DFT results

Zr3Lu in P-6m2, hexagonal
functional: DFT-PBEsol
elastic stiffness constant C13: 53.81 GPa
elastic stiffness constant C33: 154.7 GPa
elastic stiffness constant C44: 35.19 GPa
directionally averaged bare plasma frequency: 3.174 eV
basal-plane Drude plasma energy ħω_p: 3.433 eV
direction-averaged resistivity scaling figure of merit (ρ_0λ): 17.44 10⁻¹⁶ Ω m²